At the DD-r2SCANH level, SrHfAs2O8 (space group P-3m1) shows a calculated direct band gap of 7.707 eV.

At the RS-DDH level, YScO$_{3}$ (yttrium scandate) (space group P2$_{1}$/m) shows a calculated bandgap energy of 6.38 eV. Experiment gives YScO3 (phase not stated) a band gap of 5.8 eV (film, co-sputtered on Ge).

According to PET-OMAD-S (machine-learned potential), the Y-Ru-Au compound Y$_{3}$Ru$_{2}$Au (space group P4/mmm) (+1.5% axial strain in the [100] direction) has a minimum optical phonon frequency ω$_{min}$ at the Γ point (imaginary modes negative) of 56.90 cm-1.

According to r²SCAN, Ba2CaAl (space group P4/mmm) (on the lattice of Sr2CaAl) has a DOS within ~0.2 eV of E$_{F}$ of 0.782 states/eV per atom, a free-carrier plasma energy averaged over all directions of 2.937 eV, a bare in-plane plasma frequency ω$_{p}$,ab of 3.275 eV, a Drude ħω_p (c-axis component) of 2.103 eV, a direction-averaged ρλ of 25.32 10⁻¹⁶ Ω m² and an ab-plane ρ × λ of 21.16 10⁻¹⁶ Ω m².

According to PBEsol, the Y-Zr-Pb compound YZrPb (space group P4/nmm) has a DOS within ~0.4 eV of E$_{F}$ of 0.836 states/eV per atom.

According to r²SCAN, the Zn-Al compound Zn$_{3}$Al (space group C2/m) (+2% (010) biaxial strain, out-of-plane dimension fixed) (remark: without LO-TO splitting) has a highest Γ-point phonon frequency of 261 cm-1.

At the r²SCAN level, ScAlN$_{2}$ (scandium aluminum nitride) (space group P3m1) (-1.6% equibiaxial strain in (0001)) shows an energy difference ΔE with respect to the unstrained lattice of 5.696 meV atom⁻¹ and an average in-plane stress (tensile positive) of -4.571 GPa.

According to r²SCAN, the Sc-Ti compound ScTi$_{5}$ (space group P$\bar{6}$2m) has a DOS within ~0.4 eV of E$_{F}$ of 1.058 states/eV per atom.

According to PBEsol+D3(BJ), 2H delafossite silver aluminate (+1% axial strain in the [0001] direction) has a calculated bandgap energy of 1.51 eV. In experiments on unstrained AgAlO2 (β, cristobalite type), the band gap is 2.95 eV.

At the r2SCAN+D3(BJ) level, Cd$_{4}$MgS$_{2}$Te$_{3}$ (space group Cm) shows a directional harmonic mean hole mass ⟨1/m$_{h}$*⟩⁻¹ of 0.336 mₑ.

According to MACE-MPA-0 (machine-learned potential), the Pd-Pt compound Pd$_{5}$Pt (space group P4/mmm) has a minimum optical phonon frequency ω$_{min}$ at the Γ point (imaginary modes negative) of 62.06 cm-1.

At the optB86b-vdW level, the Ba-Al-Zn compound Ba$_{3}$Al$_{2}$Zn (space group P4/mmm) shows a DOS within ~0.2 eV of E$_{F}$ of 0.846 states/eV per atom.

According to r²SCAN, CaAuRuSi$_{2}$ (calcium gold ruthenium silicide) (space group I$\bar{4}$m2) has a ΔH$_{f}$ of -0.59 eV atom⁻¹.

According to TASK, Cs$_{3}$FI$_{2}$ (space group P$\bar{3}$m1) has an electron effective mass m* of 0.62 mₑ.

At the PBEsol+SOC level, cubic boron arsenide shows a calculated bandgap energy of 1.02 eV. When it is measured, the band gap is 1.82 eV (zincblende).

According to r²SCAN, RbIn$_{2}$TlSe$_{4}$ (rubidium indium thallium selenide) (space group P$\bar{6}$m2) has a mass per unit volume of 6.190 g/cm³, an average nearest-neighbor distance of 2.933 angstrom, a unit-cell edge length a of 4.069 angstrom, a unit-cell parameter c of 15.63 angstrom and a mean In-site bond distance (CN = 6) of 2.793 angstrom.

At the SevenNet-l3i5 (machine-learned potential) level, KAg2PSe4 (space group I-42m) shows a G$_{VRH}$ of 7.90 GPa, a polycrystalline Young's modulus (Hill) of 21.58 GPa, a C11 of 45.29 GPa, a C12 of 32.57 GPa, a C13 of 22.79 GPa and a C33 of 23.65 GPa.

At the PBEsol level, Al$_{3}$As$_{2}$InSb$_{2}$ (space group R3m) (cell parameters taken from InGa$_{3}$Sb$_{2}$As$_{2}$) (remark: without LO-TO splitting) shows a highest Γ-point phonon frequency of 365 cm-1.

At the HSE06 level, Ti$_{3}$TaC (titanium tantalum carbide) (space group Pm$\bar{3}$m) shows a Hill-averaged Poisson ratio of 0.309, an isotropic aggregate V$_{P}$ of 6.157 km/s, a transverse wave speed c$_{T}$ in a polycrystalline solid of 3.236 km/s and a θ$_{D}$^el of 438.1 K.

At the WC level, the Mg-Zr-Cu compound MgZrCu$_{4}$ (space group F$\bar{4}$3m) shows a minimum optical phonon frequency ω$_{min}$ at the Γ point (imaginary modes negative) of 128.8 cm-1.

At the r²SCAN level, HfTa$_{2}$O$_{7}$ (hafnium tantalum oxide) (space group Pa$\bar{3}$) shows a minimum optical phonon frequency ω$_{min}$ at the Γ point (imaginary modes negative) of 40.19 cm-1, a relative permittivity ε$_{r}$ (electronic contribution, averaged over directions) of 3.083, a directionally averaged long-wavelength refractive index of 1.756 and a birefringence (n$_{e}$ − n$_{o}$) of 0.000.

At the PET-OMat-S (machine-learned potential) level, Al$_{2}$Cd$_{3}$Si$_{2}$Sr$_{2}$Zn (space group C2) shows a minimum optical phonon frequency ω$_{min}$ at the Γ point (imaginary modes negative) of 65.78 cm-1.

According to BEEF-vdW, AlFK$_{2}$O$_{2}$ (space group P$\bar{3}$m1) has a ΔH$_{f}$ of -2.40 eV atom⁻¹.

At the BLYP level, La2ZnSi (space group Fm-3m) (on the lattice of La2AgSi) shows a DOS within ~0.2 eV of E$_{F}$ of 0.789 states/eV per atom and a mean Fermi velocity ⟨v$_{F}$⟩ of 3.485 10⁵ m/s.

At the r²SCAN level, RuB (ruthenium monoboride) (space group P6$_{3}$/mmc) shows a DOS within ~0.2 eV of E$_{F}$ of 0.237 states/eV per atom, a mean Fermi velocity ⟨v$_{F}$⟩ of 7.173 10⁵ m/s, a free-carrier plasma energy averaged over all directions of 5.711 eV, a bare in-plane plasma frequency ω$_{p}$,ab of 6.698 eV, a Drude ħω_p (c-axis component) of 2.848 eV and a direction-averaged ρλ of 11.12 10⁻¹⁶ Ω m².

At the r²SCAN level, the Hf-Pt compound HfPt$_{4}$ (space group I4/m) shows a mass per unit volume of 19.75 g/cm³, an average nearest-neighbor distance of 2.811 angstrom, a unit-cell edge length a of 6.339 angstrom, a unit-cell parameter c of 4.012 angstrom and a mean Hf-site bond distance (CN = 12) of 2.841 angstrom.

According to r2SCAN+D3(BJ)-ATM, BrCaO$_{6}$Tl (space group P312) has an electron effective mass m* of 0.47 mₑ.

According to SevenNet-0 (machine-learned potential), GdNi4In (space group F-43m) has a V/N of 14.7 Å³ per atom.

According to PBEsol, In$_{2}$GaAl$_{3}$Sb$_{6}$ (indium gallium aluminum antimonide) (space group P$\bar{4}$m2) has a C13 of 37.62 GPa, a C33 of 72.82 GPa, a C44 of 33.20 GPa, a Hill-averaged Poisson ratio of 0.276, a H$_{V}$ (empirical estimate) of 3.946 GPa and an isotropic aggregate V$_{P}$ of 4.112 km/s.

According to HSE06, InGa$_{2}$P$_{3}$ (indium gallium phosphide) (space group P3m1) (+1.6% (0001) biaxial strain, out-of-plane dimension fixed) has a calculated bandgap energy of 1.69 eV.

At the r²SCAN level, B20 chromium monogermanide (space group P2$_{1}$3) shows a magnetic moment per atom of 0.97 Bohr magnetons per atom.

At the PBEsol level, Al4PAs2Sb (space group P-42m) shows a ΔH$_{f}$ of -0.35 eV atom⁻¹.